When MoCl* on the Mo/N-terminated β-Mo2N(001) surface is calculated with rev-vdW-DF2 (remark: this method missed its lab check), the formation energy, ΔE_form, using solid Mo, HCl gas and H2 gas as references is -0.35 eV. When the antipolar Pbca phase of HfO2 with Sc substituted on 12.5% of the cation sites and 3.12% of the O sites vacant for charge compensation (stress-free, one quasi-random Hf28Sc4O62 cell) is calculated with r2SCAN+rVV10 (remark: not checked against measurements), the relative energy with respect to the ferroelectric Pca2_1 phase is -11.1 meV per formula unit. When the Tc + Hf system (two neutral atoms in free space) (lowest electronic state found, spin-unrestricted) is calculated with scalar-relativistic r2SCAN, the N↑ − N↓ at 1.4 Å separation is 1, the N↑ − N↓ at 1.5 Å separation is 1, the N↑ − N↓ at 1.6 Å separation is 1, the N↑ − N↓ at 1.8 Å separation is 1 and the N↑ − N↓ at 2 Å separation is 1. When the aqueous conversion of [VOF(OH)2] (tetrahedral, singlet) to [VO2F(H2O)3] (octahedral, singlet) (balanced by liquid water) is calculated with PBE0-D3(BJ)/SMD//B3LYP-D4 with no outer waters (remark: not checked against measurements), the standard Gibbs energy difference (products − reactants) at 25 °C is 39.9 kJ mol⁻¹. When the gas-phase reaction InF3(NMe3) → InF3 + NMe3 is calculated with ωB97M(2)//PBE0-D3(BJ) (remark: this method missed its lab check), the DH_298 (bond dissociation enthalpy) is 167.4 kJ mol⁻¹. When N(CH3)2 surface species on a RuAl(100) slab with aluminum termination is calculated with RPBE//rev-vdW-DF2 (remark: the same calculation in rev-vdW-DF2 missed its lab check), the formation energy referenced to gas-phase CH4, NH3 and H2 is 1.80 eV. We ran transition-state theory on RPBE//r2SCAN+rVV10 on the ligand transfer F* + AlCl(CH3)2 → CH3* + AlFCl(CH3), which hands CH3 to the added Al atom (originally bonded to 5 F) on α-AlF3(01-12) decorated with a single added AlF3 unit (1.92 nm² cell) (remark: r2SCAN+rVV10 missed its lab check on barriers; a higher saddle may lie on the way; the barrier may be largely the molecule's release from another site; the products lie above the transition state) and found that its log10 k_ads→TS (s⁻¹) at 150 °C, adsorbed state as reactant is -2.9, its log10 k_ads→TS (s⁻¹) at 250 °C, adsorbed state as reactant is 0.2 and its log10 k_ads→TS (s⁻¹) at 350 °C, adsorbed state as reactant is 2.3. We ran RPBE//rev-vdW-DF2 on CH3CH(CH3)O* → CH3C(CH3)O* + H* on Mo(110) and found that its reaction barrier measured from the adsorbed reactant is 0.97 eV. We ran r2SCAN-D4//ωB97X-D3(BJ) on the dissociative (e,2e) reaction of gas-phase BiOF leading to neutral BiO and the F⁺ ion (remark: not checked against measurements) and found that its 0 K thermochemical limit for the reaction is 21.50 eV. We ran PBE0-D3(BJ)//ωB97X-D3(BJ) on the gas-phase dissociative electron attachment e⁻ + NbO(OMe) → NbO⁻ + OCH3 (remark: not checked against measurements) and found that its 0 K thermochemical limit for the reaction is 3.04 eV. When an N atom (in C4H13N2Zr; bonded to 2 C and Zr; one of 2 alike) of the adsorbed product of the step O-Zr(NMe2)3* → O-ZrH(NMe2)2* + MeN=CH2 (earlier: Zr(NMe2)4 binds at O-H and loses NMe2 as HNMe2) on α-cristobalite SiO2(101) with 4.9 single silanols per nm² (coverage 0.61 per nm²) is calculated with r2SCAN+rVV10 (remark: the product may have lower forms), the d(N–C) is 1.45 Å, the d(N–Zr) is 2.03 Å and the height above the topmost non-hydrogen atom of the adsorbate-free surface is 2.6 Å. When a surface O atom (bonded to 2 H and Zr; donating an H bond to O; 0.5 Å above the adsorbate-free surface's top heavy atom) beside reacted EtCOOH (split into C3H5O2 (on Zr) and H (on O)) on hydroxylated monoclinic ZrO2 (-111) facet with 4.5 μ-OH groups per nm² (coverage 0.75 per nm²) is calculated with r2SCAN ΔSCF on r2SCAN+rVV10 geometries (remark: its lab check passed, but had no case like this; other products may be lower), the O 1s core-level binding energy (CLBE, from the surface's pre-adsorption vacuum level, aligned to one measured peak) is 537.58 eV, the ΔBE(O 1s) vs. the substrate peak is 2.92 eV, the initial-state O 1s chemical shift referenced to the substrate signal is 1.22 eV and the final-state contribution to the O 1s core-level shift relative to the substrate peak is 1.70 eV. When an isolated pair of neutral C and Al atoms (lowest electronic state found, the interaction energy over the bare nuclei's repulsion) is calculated with scalar-relativistic r2SCAN (remark: not checked against measurements), the screening function at an interatomic distance of 0.3 Å is 0.231, the screening function at an interatomic distance of 0.35 Å is 0.190, the screening function at an interatomic distance of 0.4 Å is 0.154, the screening function at an interatomic distance of 0.45 Å is 0.126, the screening function at an interatomic distance of 0.5 Å is 0.103 and the screening function at an interatomic distance of 0.6 Å is 0.0710. We ran r²SCAN on B on Si's site next to interstitial F in diamond cubic Si (Fd-3m) (charge 0, C1 but nearly Cs symmetry, atom: the defect's F, with 2 Si as neighbours) and found that its single-atom spring constant k_max along the stiffest direction with all other atoms clamped is 20.8 eV/Å², its self-force constant along the middle principal axis with the rest of the lattice frozen is 0.95 eV/Å² and its lowest eigenvalue of the single-atom Hessian (all other atoms frozen) is 0.91 eV/Å². When an O atom (bonded to 1 In, 2 Ga and 1 Zn at 1.93 to 2.19 Å) in amorphous InGaZnO4 of low density (5.24 g/cm³) (defect-free, quenched sample 1) is calculated with r²SCAN (remark: such values missed their lab check; a learned potential made the glass), the ¹⁷O C_Q is -1.79 MHz and the EFG asymmetry parameter η is 0.68. We ran transition-state theory with Eckart tunneling on CCSD(T)//ωB97X-D3(BJ) on the gas-phase ligand-exchange reaction SiH2Cl2 + AlCl3 → SiHCl3 + AlHCl2 (remark: not checked against measurements) and found that its log10(k∞/cm³ molecule⁻¹ s⁻¹) at 100 °C is -25.4, its log10(k∞/cm³ molecule⁻¹ s⁻¹) at 200 °C is -23.2, its log10(k∞/cm³ molecule⁻¹ s⁻¹) at 300 °C is -21.7 and its log10(k∞/cm³ molecule⁻¹ s⁻¹) at 400 °C is -20.7.